Relaxed structures from a DFT study of the reaction (O)2ZrCl2* + H2O → (O)2ZrCl(OH)* + HCl (co-reactant's ligand exchange; following O-H* + ZrCl4 → O-ZrCl3* + HCl and then O-H* + O-ZrCl3* → (O)2ZrCl2* + HCl; the grafted Zr is bonded to two O and one OH of the surface) on amorphous SiO2 with 4.1 OH per nm²

They can include metastable forms, forms that only their symmetry keeps from distorting, and reference structures, such as a clean host or a free molecule. Many lattices were held, and may come from another functional. Learned potentials proposed many of the starting structures, and made any amorphous part.

A slab (3 Cl, 11 H, 60 O, 29 Si and 1 Zr atoms), relaxed in r2SCAN+rVV10 with the first 34 atoms held:
104
Lattice="12.0481 0 0 -0.1842 12.0409 0 0 0 25" pbc="T T F"
H 6.495 8.504 6
H 1.397 2.37 6.221
H 5.891 4.253 6.189
H 11.44 11.547 6.235
O 0.269 11.591 6.618
O 0.771 2.226 6.933
O 8.161 3.645 7.092
H 10.633 4.226 7.212
Si 6.606 3.958 7.436
Si 6.571 8.685 7.449
Si 0.771 0.764 7.654
O 7.192 10.182 7.744
H 2.94 4.14 7.884
Si 9.444 3.98 8.027
O 5.941 2.668 8.148
O 7.549 7.546 8.092
O 5.076 8.57 8.086
O 2.237 0.405 8.21
O 6.488 5.182 8.481
O 9.145 0.083 8.704
O 11.695 0.874 8.784
O 9.067 5.368 8.81
O 3.884 10.753 8.875
O 9.703 2.679 8.951
Si 7.654 6.183 8.968
Si 7.948 10.878 9.001
Si 3.326 0.06 9.347
Si 10.2 1.178 9.301
Si 4.285 9.267 9.312
O 8.806 9.659 9.647
O 2.968 8.441 9.835
O 6.863 11.426 10.101
O 5.329 9.28 10.562
O 2.308 11.819 10.685
Si 3.014 4.289 9.33
O 2.999 5.886 9.464
O 4.474 1.165 9.663
Si 5.368 2.516 9.673
O 4.389 3.752 9.99
O 1.811 3.566 10.146
O 7.295 6.43 10.528
Si 2.848 7.019 10.574
O 6.528 2.628 10.828
O 10.33 1.081 10.903
Si 9.206 9.466 11.21
O 1.409 6.783 11.291
O 11.732 3.26 11.547
O 10.703 9.956 11.485
O 4.136 7.028 11.575
Si 1.303 3.292 11.664
O 8.995 7.95 11.705
Si 7.104 11.464 11.715
O 9.05 3.159 11.797
Si 10.464 2.337 11.927
Si 7.632 7.107 11.947
Si 4.946 8.41 11.912
Si 7.61 2.432 12.025
Si 2.003 0.267 12.142
O 7.916 0.851 12.098
O 8.197 10.358 12.09
O 1.945 1.9 12.225
O 0.336 11.749 12.348
O 6.398 8.025 12.494
O 1.722 4.551 12.631
O 5.859 11.252 12.731
Si 1.195 6.095 12.751
O 3.94 9.251 12.85
Si 11.434 10.539 12.804
O 7.883 6.05 13.139
O 2.751 11.618 13.277
O 10.755 1.79 13.405
O 11.738 6.076 13.368
O 0.229 9.274 13.362
O 7.159 2.786 13.559
O 1.976 7.145 13.73
O 10.384 11.201 13.857
Si 3.346 10.268 13.963
Si 1.167 8.422 14.377
Si 5.958 11.222 14.385
Si 10.362 0.649 14.489
Si 8.246 6.397 14.68
O 9.728 7.043 14.742
Si 7.424 1.798 14.828
H 7.223 9.409 14.804
O 6.257 0.703 14.919
O 8.836 1.043 14.89
Si 11.233 6.513 14.872
O 2.27 9.477 14.893
O 7.202 10.372 14.933
O 4.547 10.683 14.941
O 7.202 7.523 15.252
O 0.157 7.705 15.435
O 8.188 5.044 15.548
O 11.315 0.707 15.785
O 11.193 5.239 15.883
O 7.271 2.66 16.244
H 7.289 7.69 16.199
H -0.072 4.987 16.377
H 11.103 1.358 16.465
H 6.547 2.355 16.809
Zr 8.368 4.384 17.355
Cl 10.114 2.875 17.963
Cl 8.968 6.48 18.286
Cl 6.409 4.102 18.677

A slab (3 Cl, 11 H, 60 O, 29 Si and 1 Zr atoms), relaxed in r2SCAN+rVV10 with the first 34 atoms held:
104
Lattice="12.0481 0 0 -0.1842 12.0409 0 0 0 25" pbc="T T F"
H 6.495 8.504 6
H 1.397 2.37 6.221
H 5.891 4.253 6.189
H 11.44 11.547 6.236
O 0.269 11.59 6.618
O 0.771 2.226 6.933
O 8.161 3.645 7.092
H 10.634 4.226 7.212
Si 6.606 3.958 7.436
Si 6.571 8.685 7.449
Si 0.771 0.764 7.654
O 7.192 10.182 7.744
H 2.94 4.14 7.884
Si 9.444 3.98 8.027
O 5.941 2.668 8.148
O 7.549 7.546 8.092
O 5.076 8.57 8.086
O 2.237 0.405 8.21
O 6.488 5.182 8.481
O 9.145 0.083 8.704
O 11.695 0.874 8.784
O 9.067 5.368 8.81
O 3.884 10.753 8.875
O 9.703 2.679 8.951
Si 7.654 6.183 8.968
Si 7.948 10.878 9
Si 3.326 0.06 9.346
Si 10.2 1.178 9.301
Si 4.285 9.267 9.312
O 8.806 9.659 9.647
O 2.968 8.441 9.835
O 6.863 11.426 10.101
O 5.329 9.28 10.562
O 2.308 11.819 10.685
Si 3.001 4.289 9.332
O 2.98 5.885 9.467
O 4.477 1.166 9.665
Si 5.365 2.524 9.678
O 4.379 3.755 9.987
O 1.801 3.563 10.151
O 7.307 6.434 10.527
Si 2.844 7.02 10.579
O 10.322 1.071 10.904
O 6.511 2.655 10.851
Si 9.218 9.481 11.208
O 1.412 6.793 11.306
O 10.719 9.967 11.462
O 11.736 3.228 11.573
O 4.144 7.021 11.567
Si 1.306 3.287 11.675
O 9 7.971 11.713
Si 7.104 11.472 11.709
O 9.051 3.166 11.779
Si 10.453 2.324 11.932
Si 7.641 7.117 11.941
Si 4.947 8.405 11.91
Si 7.612 2.446 12.033
Si 2.019 0.27 12.147
O 7.896 0.866 12.081
O 8.224 10.391 12.097
O 1.972 1.902 12.23
O 0.338 11.776 12.349
O 6.403 8.025 12.487
O 1.707 4.554 12.632
O 5.865 11.241 12.724
Si 1.178 6.094 12.761
O 3.934 9.237 12.846
Si 11.476 10.526 12.777
O 7.913 6.063 13.132
O 11.702 6.105 13.335
O 0.301 9.27 13.288
O 2.758 11.603 13.279
O 10.686 1.768 13.42
O 7.244 2.788 13.602
O 1.963 7.12 13.76
O 10.428 11.138 13.867
Si 3.344 10.249 13.969
Si 1.164 8.417 14.373
Si 5.937 11.237 14.375
Si 10.354 0.592 14.481
Si 8.184 6.487 14.688
O 8.771 0.771 14.797
H 7.642 4.347 14.771
O 9.696 7.011 14.809
H 8.031 10.565 14.771
O 6.22 0.719 14.886
Si 7.464 1.738 14.88
Si 11.228 6.507 14.859
O 2.268 9.468 14.901
O 7.126 10.261 14.915
O 4.561 10.645 14.939
H 7.128 8.442 15.207
O 7.118 7.475 15.334
O 7.967 5.002 15.422
O 0.087 7.765 15.396
O 11.272 0.691 15.792
O 11.412 5.177 15.758
O 7.525 2.629 16.198
H 11.085 1.368 16.456
H 11.235 5.258 16.704
Zr 8.199 4.023 17.427
Cl 9.141 6.192 17.913
Cl 10.119 2.797 18.104
Cl 6.526 3.952 19.041

A slab (3 Cl, 11 H, 60 O, 29 Si and 1 Zr atoms), relaxed in r2SCAN+rVV10 with the first 34 atoms held:
104
Lattice="12.0481 0 0 -0.1842 12.0409 0 0 0 25" pbc="T T F"
H 6.495 8.504 6
H 1.397 2.37 6.221
H 5.891 4.253 6.189
H 11.44 11.547 6.236
O 0.269 11.591 6.618
O 0.771 2.226 6.933
O 8.161 3.645 7.092
H 10.633 4.226 7.212
Si 6.606 3.958 7.436
Si 6.571 8.685 7.449
Si 0.771 0.764 7.654
O 7.192 10.182 7.744
H 2.94 4.14 7.884
Si 9.444 3.98 8.027
O 5.941 2.668 8.148
O 7.549 7.546 8.092
O 5.076 8.57 8.086
O 2.237 0.405 8.21
O 6.488 5.182 8.481
O 9.145 0.083 8.704
O 11.695 0.874 8.784
O 9.067 5.368 8.81
O 3.884 10.753 8.875
O 9.703 2.679 8.951
Si 7.654 6.183 8.968
Si 7.948 10.878 9.001
Si 3.326 0.06 9.347
Si 10.2 1.178 9.301
Si 4.285 9.267 9.312
O 8.806 9.659 9.647
O 2.968 8.441 9.835
O 6.863 11.426 10.101
O 5.329 9.28 10.562
O 2.308 11.819 10.685
Si 3 4.29 9.332
O 2.979 5.886 9.468
O 4.476 1.166 9.665
Si 5.364 2.524 9.677
O 4.379 3.755 9.986
O 1.801 3.563 10.151
O 7.308 6.434 10.528
Si 2.843 7.02 10.58
O 6.511 2.655 10.849
O 10.321 1.072 10.904
Si 9.218 9.483 11.209
O 1.41 6.795 11.306
O 10.718 9.969 11.465
O 11.735 3.229 11.571
O 4.142 7.022 11.568
Si 1.305 3.287 11.675
O 9 7.973 11.715
Si 7.103 11.474 11.708
O 9.05 3.167 11.779
Si 10.452 2.325 11.932
Si 7.642 7.117 11.942
Si 4.946 8.406 11.91
Si 7.611 2.447 12.032
Si 2.019 0.271 12.147
O 7.896 0.867 12.08
O 8.222 10.392 12.098
O 1.971 1.903 12.23
O 0.339 11.776 12.351
O 6.402 8.024 12.487
O 1.704 4.555 12.632
O 5.863 11.244 12.721
Si 1.176 6.096 12.761
O 3.935 9.239 12.846
Si 11.474 10.529 12.779
O 7.916 6.065 13.134
O 11.701 6.106 13.338
O 0.298 9.273 13.293
O 2.759 11.604 13.279
O 10.687 1.77 13.419
O 7.238 2.791 13.599
O 1.962 7.122 13.759
O 10.425 11.142 13.869
Si 3.345 10.249 13.969
Si 1.164 8.419 14.375
Si 5.937 11.239 14.373
Si 10.352 0.597 14.482
Si 8.185 6.489 14.691
H 8.034 10.546 14.729
O 8.769 0.78 14.795
H 7.641 4.349 14.775
O 9.697 7.013 14.814
O 6.219 0.72 14.883
Si 7.459 1.742 14.878
Si 11.229 6.508 14.862
O 2.269 9.468 14.902
O 7.128 10.261 14.905
O 4.563 10.644 14.939
H 7.126 8.443 15.207
O 7.118 7.477 15.335
O 7.968 5.005 15.426
O 0.09 7.766 15.399
O 11.267 0.698 15.795
O 11.413 5.178 15.76
O 7.517 2.633 16.197
H 11.076 1.372 16.46
H 11.239 5.258 16.707
Zr 8.183 4.023 17.433
Cl 9.135 6.186 17.923
Cl 10.098 2.795 18.12
Cl 6.496 3.954 19.032

A slab (2 Cl, 10 H, 60 O, 29 Si and 1 Zr atoms), relaxed in r2SCAN+rVV10 with the first 34 atoms held:
102
Lattice="12.0481 0 0 -0.1842 12.0409 0 0 0 25" pbc="T T F"
H 6.495 8.504 6
H 1.397 2.37 6.221
H 5.891 4.253 6.189
H 11.44 11.547 6.235
O 0.269 11.591 6.618
O 0.771 2.226 6.933
O 8.161 3.645 7.092
H 10.633 4.226 7.212
Si 6.606 3.958 7.436
Si 6.571 8.685 7.449
Si 0.771 0.764 7.654
O 7.192 10.182 7.744
H 2.94 4.14 7.884
Si 9.444 3.98 8.027
O 5.941 2.668 8.148
O 7.549 7.546 8.092
O 5.076 8.57 8.086
O 2.237 0.405 8.21
O 6.488 5.182 8.481
O 9.145 0.083 8.704
O 11.695 0.874 8.784
O 9.067 5.368 8.81
O 3.884 10.753 8.875
O 9.703 2.679 8.951
Si 7.654 6.183 8.968
Si 7.948 10.878 9.001
Si 3.326 0.06 9.347
Si 10.2 1.178 9.301
Si 4.285 9.267 9.312
O 8.806 9.659 9.647
O 2.968 8.441 9.835
O 6.863 11.426 10.101
O 5.329 9.28 10.562
O 2.308 11.819 10.685
Si 3.008 4.292 9.337
O 2.975 5.887 9.498
O 4.474 1.169 9.667
Si 5.373 2.522 9.68
O 4.387 3.756 9.987
O 1.811 3.567 10.165
O 7.303 6.413 10.53
Si 2.839 7.03 10.6
O 6.523 2.655 10.847
O 10.376 1.083 10.898
Si 9.217 9.461 11.201
O 1.41 6.802 11.346
O 10.741 9.902 11.425
O 11.74 3.264 11.592
O 4.126 7.049 11.601
Si 1.307 3.293 11.684
O 9.005 7.947 11.685
Si 7.139 11.497 11.71
O 9.08 3.183 11.782
Si 10.471 2.329 11.932
Si 7.647 7.098 11.943
Si 4.963 8.419 11.919
O 8.007 0.876 11.967
Si 7.644 2.439 12.014
Si 2.016 0.269 12.143
O 8.221 10.372 12.093
O 1.948 1.898 12.239
O 0.352 11.729 12.331
O 6.42 8.034 12.468
O 1.708 4.551 12.661
Si 11.506 10.46 12.73
Si 1.195 6.093 12.799
O 5.923 11.4 12.784
O 4.005 9.287 12.88
O 7.913 6.089 13.166
O 0.345 9.218 13.267
O 2.763 11.626 13.278
O 10.734 1.744 13.413
O 11.727 6.09 13.424
O 7.261 2.711 13.574
O 2 7.102 13.798
O 10.437 11.05 13.797
Si 3.386 10.3 13.982
Si 10.396 0.503 14.408
Si 1.223 8.423 14.382
Si 5.967 11.363 14.442
O 8.802 0.659 14.669
Si 8.173 6.638 14.69
O 9.676 7.313 14.662
Si 11.13 6.683 14.832
H 8.027 10.638 14.835
Si 7.608 1.76 14.871
O 2.312 9.488 14.901
O 7.119 10.328 14.945
O 4.567 10.774 14.959
O 6.314 0.805 15.068
H 7.079 8.61 15.086
O 7.086 7.65 15.263
O 0.138 7.779 15.424
O 11.319 0.526 15.716
O 8.227 5.362 15.653
O 10.923 5.432 15.924
O 8.041 2.638 16.145
H 11.336 1.297 16.305
H 11.711 4.971 16.256
Zr 9.079 4.131 16.847
Cl 11.197 3.034 17.526
Cl 8.229 4.725 18.938

A slab (2 Cl, 10 H, 60 O, 29 Si and 1 Zr atoms), relaxed in r2SCAN+rVV10 with the first 34 atoms held:
102
Lattice="12.0481 0 0 -0.1842 12.0409 0 0 0 25" pbc="T T F"
H 6.495 8.504 6
H 1.397 2.37 6.221
H 5.891 4.253 6.189
H 11.44 11.547 6.235
O 0.269 11.591 6.618
O 0.771 2.226 6.933
O 8.161 3.645 7.092
H 10.633 4.226 7.212
Si 6.606 3.958 7.436
Si 6.571 8.685 7.449
Si 0.771 0.764 7.654
O 7.192 10.182 7.744
H 2.94 4.14 7.884
Si 9.444 3.98 8.027
O 5.941 2.668 8.148
O 7.549 7.546 8.092
O 5.076 8.57 8.086
O 2.237 0.405 8.21
O 6.488 5.182 8.481
O 9.145 0.083 8.704
O 11.695 0.874 8.784
O 9.067 5.368 8.81
O 3.884 10.753 8.875
O 9.703 2.679 8.951
Si 7.654 6.183 8.968
Si 7.948 10.878 9.001
Si 3.326 0.06 9.347
Si 10.2 1.178 9.301
Si 4.285 9.267 9.312
O 8.806 9.659 9.647
O 2.968 8.441 9.835
O 6.863 11.426 10.101
O 5.329 9.28 10.562
O 2.308 11.819 10.685
Si 3.01 4.288 9.338
O 2.976 5.881 9.507
O 4.477 1.167 9.668
Si 5.374 2.521 9.681
O 4.393 3.758 9.988
O 1.82 3.539 10.155
O 7.276 6.424 10.518
Si 2.833 7.03 10.605
O 10.37 1.075 10.897
O 6.525 2.657 10.854
Si 9.222 9.466 11.2
O 1.406 6.795 11.348
O 10.752 9.875 11.43
O 11.748 3.251 11.583
O 4.122 7.058 11.606
Si 1.316 3.275 11.678
O 8.995 7.951 11.677
Si 7.138 11.499 11.716
O 9.09 3.183 11.778
Si 10.479 2.322 11.929
Si 7.627 7.125 11.913
Si 4.953 8.429 11.924
O 8.007 0.879 11.981
Si 7.654 2.442 12.013
Si 2.008 0.249 12.147
O 8.225 10.377 12.092
O 1.941 1.877 12.243
O 0.35 11.694 12.324
O 6.414 8.051 12.471
O 1.734 4.534 12.638
Si 11.516 10.421 12.742
Si 1.191 6.066 12.797
O 5.931 11.416 12.804
O 4.017 9.293 12.905
O 7.888 6.095 13.123
O 0.334 9.182 13.307
O 2.74 11.601 13.29
O 10.731 1.73 13.407
O 11.726 6.037 13.408
O 7.299 2.729 13.587
O 2.004 7.07 13.794
O 10.445 11.026 13.796
Si 3.368 10.286 14.01
Si 10.43 0.48 14.405
Si 1.203 8.359 14.416
Si 5.962 11.391 14.464
Si 8.184 6.655 14.627
O 8.838 0.621 14.692
O 9.692 7.226 14.689
Si 7.69 1.768 14.887
Si 11.141 6.513 14.876
O 2.307 9.438 14.916
H 8.001 10.663 14.917
H 7.524 4.569 15.037
O 7.095 10.331 14.972
O 4.548 10.818 14.969
O 6.374 0.832 15.096
H 7.096 8.606 15.129
O 7.116 7.637 15.27
O 0.132 7.662 15.437
O 8.082 5.232 15.475
O 11.388 0.513 15.684
O 10.866 5.237 15.837
O 8.219 2.744 16.05
H 11.348 1.207 16.361
Zr 9.515 4.118 16.786
Cl 11.032 2.635 17.9
Cl 8.696 5.294 18.627

A slab (2 Cl, 10 H, 60 O, 29 Si and 1 Zr atoms), relaxed in r2SCAN+rVV10 with the first 34 atoms held:
102
Lattice="12.0481 0 0 -0.1842 12.0409 0 0 0 25" pbc="T T F"
H 6.495 8.504 6
H 1.397 2.37 6.221
H 5.891 4.253 6.189
H 11.44 11.547 6.235
O 0.269 11.591 6.618
O 0.771 2.226 6.933
O 8.161 3.645 7.092
H 10.633 4.226 7.212
Si 6.606 3.958 7.436
Si 6.571 8.685 7.449
Si 0.771 0.764 7.654
O 7.192 10.182 7.744
H 2.94 4.14 7.884
Si 9.444 3.98 8.027
O 5.941 2.668 8.148
O 7.549 7.546 8.092
O 5.076 8.57 8.086
O 2.237 0.405 8.21
O 6.488 5.182 8.481
O 9.145 0.083 8.704
O 11.695 0.874 8.784
O 9.067 5.368 8.81
O 3.884 10.753 8.875
O 9.703 2.679 8.951
Si 7.654 6.183 8.968
Si 7.948 10.878 9.001
Si 3.326 0.06 9.347
Si 10.2 1.178 9.301
Si 4.285 9.267 9.312
O 8.806 9.659 9.647
O 2.968 8.441 9.835
O 6.863 11.426 10.101
O 5.329 9.28 10.562
O 2.308 11.819 10.685
Si 3.007 4.292 9.329
O 2.993 5.889 9.452
O 4.473 1.166 9.662
Si 5.363 2.521 9.673
O 4.383 3.755 9.987
O 1.807 3.574 10.152
O 7.331 6.411 10.542
Si 2.846 7.017 10.568
O 6.514 2.637 10.835
O 10.327 1.082 10.904
Si 9.206 9.477 11.214
O 1.405 6.789 11.277
O 11.728 3.253 11.547
O 10.697 9.986 11.493
O 4.139 7.016 11.562
Si 1.298 3.299 11.67
O 9 7.967 11.717
Si 7.102 11.483 11.701
O 9.038 3.177 11.766
Si 10.445 2.352 11.914
Si 4.951 8.395 11.904
Si 7.604 2.447 12.026
Si 7.654 7.091 11.968
Si 2.014 0.274 12.147
O 7.917 0.865 12.078
O 8.199 10.381 12.102
O 1.955 1.908 12.227
O 0.335 11.779 12.373
O 6.403 8.007 12.479
O 1.686 4.566 12.635
Si 1.168 6.114 12.741
O 5.842 11.269 12.691
O 3.942 9.236 12.838
Si 11.446 10.551 12.808
O 7.937 6.089 13.202
O 11.694 6.156 13.312
O 0.255 9.296 13.347
O 2.765 11.607 13.274
O 10.696 1.814 13.406
O 7.188 2.79 13.567
O 1.964 7.149 13.721
O 10.385 11.19 13.883
Si 3.356 10.25 13.957
Si 5.932 11.261 14.337
Si 1.17 8.428 14.378
Si 10.334 0.659 14.474
H 8.051 10.54 14.527
Si 8.207 6.592 14.74
O 8.768 0.894 14.824
Si 7.408 1.787 14.847
Si 11.217 6.551 14.836
O 9.727 7.159 14.8
O 7.164 10.324 14.846
O 6.194 0.734 14.856
O 2.281 9.476 14.895
O 4.579 10.64 14.926
H 7.126 8.591 15.078
O 7.145 7.643 15.304
O 0.139 7.742 15.423
O 11.343 5.183 15.685
O 8.114 5.322 15.741
O 11.275 0.762 15.779
H 11.337 1.599 16.246
O 7.356 2.596 16.238
H 11.078 5.136 16.61
Zr 7.789 4.183 17.218
Cl 9.878 3.882 18.333
Cl 6.027 4.891 18.602

A slab (2 Cl, 10 H, 60 O, 29 Si and 1 Zr atoms), relaxed in r2SCAN+rVV10 with the first 34 atoms held:
102
Lattice="12.0481 0 0 -0.1842 12.0409 0 0 0 25" pbc="T T F"
H 6.495 8.504 6
H 1.397 2.37 6.221
H 5.891 4.253 6.189
H 11.44 11.547 6.236
O 0.269 11.59 6.618
O 0.771 2.226 6.933
O 8.161 3.645 7.092
H 10.634 4.226 7.212
Si 6.606 3.958 7.436
Si 6.571 8.685 7.449
Si 0.771 0.764 7.654
O 7.192 10.182 7.744
H 2.94 4.14 7.884
Si 9.444 3.98 8.027
O 5.941 2.668 8.148
O 7.549 7.546 8.092
O 5.076 8.57 8.086
O 2.237 0.405 8.21
O 6.488 5.182 8.481
O 9.145 0.083 8.704
O 11.695 0.874 8.784
O 9.067 5.368 8.81
O 3.884 10.753 8.875
O 9.703 2.679 8.951
Si 7.654 6.183 8.968
Si 7.948 10.878 9
Si 3.326 0.06 9.346
Si 10.2 1.178 9.301
Si 4.285 9.267 9.312
O 8.806 9.659 9.647
O 2.968 8.441 9.835
O 6.863 11.426 10.101
O 5.329 9.28 10.562
O 2.308 11.819 10.685
Si 3.008 4.292 9.337
O 2.977 5.887 9.497
O 4.474 1.168 9.667
Si 5.372 2.522 9.681
O 4.386 3.755 9.988
O 1.811 3.568 10.165
O 7.304 6.413 10.53
Si 2.84 7.03 10.6
O 6.522 2.654 10.848
O 10.376 1.083 10.898
Si 9.216 9.462 11.202
O 1.411 6.801 11.345
O 10.74 9.905 11.427
O 11.74 3.264 11.592
O 4.126 7.048 11.601
Si 1.308 3.293 11.684
O 9.005 7.948 11.686
Si 7.138 11.497 11.71
O 9.08 3.183 11.781
Si 10.471 2.33 11.932
Si 7.647 7.099 11.943
Si 4.963 8.418 11.919
O 8.008 0.876 11.968
Si 7.644 2.439 12.014
Si 2.016 0.269 12.142
O 8.219 10.372 12.094
O 1.949 1.898 12.239
O 0.351 11.73 12.331
O 6.42 8.033 12.469
O 1.709 4.551 12.662
Si 11.506 10.461 12.731
Si 1.196 6.093 12.798
O 5.921 11.401 12.783
O 4.005 9.287 12.88
O 7.913 6.089 13.167
O 0.346 9.219 13.266
O 2.762 11.626 13.278
O 10.732 1.746 13.412
O 11.728 6.089 13.424
O 7.263 2.71 13.575
O 2.001 7.102 13.798
O 10.44 11.051 13.802
Si 3.386 10.3 13.981
Si 10.397 0.506 14.41
Si 1.223 8.423 14.381
Si 5.965 11.364 14.44
O 8.803 0.659 14.672
Si 8.174 6.638 14.69
O 9.677 7.313 14.661
Si 11.131 6.683 14.831
H 8.026 10.638 14.831
Si 7.608 1.759 14.872
O 2.313 9.486 14.901
O 7.119 10.328 14.942
O 4.566 10.774 14.959
O 6.314 0.804 15.068
H 7.079 8.61 15.085
O 7.087 7.65 15.264
O 0.139 7.778 15.423
O 11.32 0.535 15.718
O 8.226 5.363 15.654
O 10.923 5.432 15.925
O 8.038 2.638 16.148
H 11.332 1.305 16.308
H 11.712 4.975 16.26
Zr 9.074 4.131 16.851
Cl 11.19 3.039 17.541
Cl 8.219 4.726 18.939

A slab (2 Cl, 10 H, 60 O, 29 Si and 1 Zr atoms), relaxed in r2SCAN+rVV10 with the first 34 atoms held:
102
Lattice="12.0481 0 0 -0.1842 12.0409 0 0 0 27.5" pbc="T T F"
H 6.495 8.504 6
H 1.397 2.37 6.221
H 5.891 4.253 6.189
H 11.44 11.547 6.236
O 0.269 11.59 6.618
O 0.771 2.226 6.933
O 8.161 3.645 7.092
H 10.634 4.226 7.212
Si 6.606 3.958 7.436
Si 6.571 8.685 7.449
Si 0.771 0.764 7.654
O 7.192 10.182 7.744
H 2.94 4.14 7.884
Si 9.444 3.98 8.027
O 5.941 2.668 8.148
O 7.549 7.546 8.092
O 5.076 8.57 8.086
O 2.237 0.405 8.21
O 6.488 5.182 8.481
O 9.145 0.083 8.704
O 11.695 0.874 8.784
O 9.067 5.368 8.81
O 3.884 10.753 8.875
O 9.703 2.679 8.951
Si 7.654 6.183 8.968
Si 7.948 10.878 9
Si 3.326 0.06 9.346
Si 10.2 1.178 9.301
Si 4.285 9.267 9.312
O 8.806 9.659 9.647
O 2.968 8.441 9.835
O 6.863 11.426 10.101
O 5.329 9.28 10.562
O 2.308 11.819 10.685
Si 3.009 4.293 9.337
O 2.978 5.888 9.496
O 4.474 1.168 9.667
Si 5.372 2.522 9.681
O 4.386 3.756 9.988
O 1.811 3.57 10.165
O 7.304 6.413 10.53
Si 2.84 7.03 10.6
O 6.522 2.654 10.848
O 10.376 1.082 10.898
Si 9.217 9.462 11.201
O 1.411 6.801 11.345
O 10.741 9.905 11.426
O 11.739 3.265 11.59
O 4.127 7.049 11.602
Si 1.307 3.294 11.683
O 9.007 7.948 11.684
Si 7.139 11.497 11.71
O 9.08 3.183 11.781
Si 10.471 2.33 11.931
Si 7.649 7.098 11.942
Si 4.965 8.418 11.92
O 8.008 0.876 11.968
Si 7.644 2.439 12.014
Si 2.016 0.27 12.142
O 8.22 10.372 12.094
O 1.949 1.899 12.237
O 0.352 11.731 12.332
O 6.422 8.033 12.467
O 1.706 4.551 12.663
Si 11.507 10.462 12.73
Si 1.194 6.094 12.798
O 5.922 11.401 12.782
O 4.008 9.287 12.881
O 7.915 6.088 13.165
O 0.349 9.219 13.263
O 2.764 11.627 13.277
O 10.734 1.746 13.411
O 11.726 6.093 13.422
O 7.266 2.711 13.575
O 2.001 7.103 13.796
O 10.441 11.051 13.801
Si 3.388 10.301 13.981
Si 10.4 0.506 14.409
Si 1.224 8.424 14.379
Si 5.967 11.364 14.44
O 8.807 0.66 14.674
Si 8.173 6.639 14.689
O 9.674 7.317 14.662
Si 11.129 6.687 14.83
H 8.028 10.632 14.823
Si 7.611 1.76 14.872
O 2.314 9.488 14.899
O 7.119 10.326 14.939
O 4.567 10.777 14.959
O 6.317 0.805 15.067
H 7.076 8.609 15.083
O 7.083 7.648 15.26
O 0.138 7.782 15.42
O 11.327 0.534 15.714
O 8.227 5.363 15.653
O 10.923 5.435 15.922
O 8.041 2.639 16.149
H 11.34 1.304 16.305
H 11.713 4.977 16.255
Zr 9.08 4.133 16.848
Cl 11.198 3.04 17.533
Cl 8.235 4.736 18.939

A slab (2 Cl, 12 H, 61 O, 29 Si and 1 Zr atoms), relaxed in r2SCAN+rVV10 with the first 34 atoms held:
105
Lattice="12.0481 0 0 -0.1842 12.0409 0 0 0 27.5" pbc="T T F"
H 6.495 8.504 6
H 1.397 2.37 6.221
H 5.891 4.253 6.189
H 11.44 11.547 6.236
O 0.269 11.59 6.618
O 0.771 2.226 6.933
O 8.161 3.645 7.092
H 10.634 4.226 7.212
Si 6.606 3.958 7.436
Si 6.571 8.685 7.449
Si 0.771 0.764 7.654
O 7.192 10.182 7.744
H 2.94 4.14 7.884
Si 9.444 3.98 8.027
O 5.941 2.668 8.148
O 7.549 7.546 8.092
O 5.076 8.57 8.086
O 2.237 0.405 8.21
O 6.488 5.182 8.481
O 9.145 0.083 8.704
O 11.695 0.874 8.784
O 9.067 5.368 8.81
O 3.884 10.753 8.875
O 9.703 2.679 8.951
Si 7.654 6.183 8.968
Si 7.948 10.878 9
Si 3.326 0.06 9.346
Si 10.2 1.178 9.301
Si 4.285 9.267 9.312
O 8.806 9.659 9.647
O 2.968 8.441 9.835
O 6.863 11.426 10.101
O 5.329 9.28 10.562
O 2.308 11.819 10.685
Si 3 4.297 9.332
O 2.97 5.892 9.478
O 4.473 1.169 9.666
Si 5.365 2.527 9.678
O 4.375 3.757 9.984
O 1.796 3.58 10.156
O 7.333 6.424 10.538
Si 2.841 7.026 10.592
O 6.514 2.664 10.841
O 10.356 1.092 10.902
Si 9.209 9.477 11.209
O 1.415 6.8 11.338
O 10.714 9.977 11.44
O 11.738 3.266 11.592
O 4.14 7.028 11.578
Si 1.309 3.308 11.68
O 9.009 7.971 11.722
Si 7.118 11.494 11.702
O 9.056 3.185 11.791
Si 10.455 2.351 11.924
Si 4.961 8.404 11.911
O 7.958 0.879 11.994
Si 7.613 2.45 12.027
Si 7.66 7.094 11.968
Si 2.026 0.29 12.139
O 8.223 10.396 12.104
O 1.971 1.919 12.227
O 0.342 11.797 12.341
O 6.415 8.021 12.477
O 1.715 4.561 12.654
Si 11.512 10.515 12.73
O 5.879 11.32 12.728
Si 1.194 6.102 12.797
O 3.957 9.259 12.842
O 7.934 6.073 13.181
O 0.377 9.274 13.196
O 2.769 11.632 13.271
O 10.717 1.765 13.409
O 11.73 6.104 13.41
O 7.206 2.732 13.575
O 1.988 7.131 13.788
O 10.484 11.094 13.875
Si 3.37 10.28 13.952
Si 1.201 8.458 14.342
Si 10.31 0.558 14.39
Si 5.943 11.286 14.382
H 8.021 10.516 14.591
O 8.733 0.7 14.654
Si 8.177 6.533 14.742
O 9.698 7.127 14.796
O 6.214 0.742 14.949
Si 7.474 1.747 14.868
Si 11.217 6.627 14.883
O 2.28 9.519 14.887
O 7.129 10.284 14.876
O 4.57 10.677 14.935
H 7.105 8.537 15.086
O 7.114 7.587 15.296
O 0.084 7.901 15.369
O 8.077 5.232 15.679
O 11.128 0.838 15.784
O 11.431 5.417 15.955
O 7.704 2.519 16.231
H 11.428 0.089 16.306
H 10.959 3.78 16.511
H 10.54 2.248 16.555
O 10.31 3.146 16.886
H 11.158 5.679 16.865
Zr 8.325 4.124 17.213
Cl 9.808 5.649 18.496
Cl 6.565 4.178 18.782
